When YAg4Al [F-43m] is calculated with DFT (LDA) (remark: doubtful: it includes the strain energy of another functional's geometry), the E_f is -0.19 eV/atom.
When Mo2ReS5Te [Cm] is calculated with LAK (remark: doubtful: it includes the strain energy of another functional's geometry), the E_f is -0.63 eV/atom.
When K2ScInO4 [P2/m] is calculated with SevenNet-0 (machine-learned potential), the E_f is -2.19 eV/atom.
When CaY2AlO [P4/mmm] is calculated with DFT-r2SCAN, the E_f is -1.48 eV/atom.
We ran DFT-r2SCAN on Ga2Al4N5As [Cm] and found that its E_f is -0.95 eV/atom.
We ran SCAN+rVV10 on La3Te2S [P-3m1] and found that its E_f is -1.98 eV/atom.
We ran DFT (LDA) on TiWSSe3 [P3m1] (remark: doubtful: it includes the strain energy of another functional's geometry) and found that its E_f is -0.83 eV/atom.
When Ga2Al2PAs3 [R3m] is calculated with DFT (LDA), the E_f is -0.43 eV/atom.
When Cu2InGaSe3S [P1] is calculated with SevenNet-0 (machine-learned potential), the E_f is -0.48 eV/atom.
When LaNi2Ag3 [P6/mmm] is calculated with OFR2, the E_f is -0.11 eV/atom.
When WTaMo4 [Cmmm] is calculated with DFT (LDA), the E_f is -0.10 eV/atom.
When Ta3Mn2 [R-3m] is calculated with DFT-HSE06, the E_f is 0.49 eV/atom.
When tetragonal Nb4N3 is calculated with DFT-r2SCAN, the E_f is -1.14 eV/atom.
We ran MS-PBEl on Au4In7Sn [P-43m] and found that its E_f is -0.30 eV/atom.
We ran LAK on HfMo2SiC4 [P3m1] and found that its E_f is 0.05 eV/atom.
When CsRbLi2Zn2S4 [C2] is calculated with DFT-HSE06, the E_f is -1.20 eV/atom.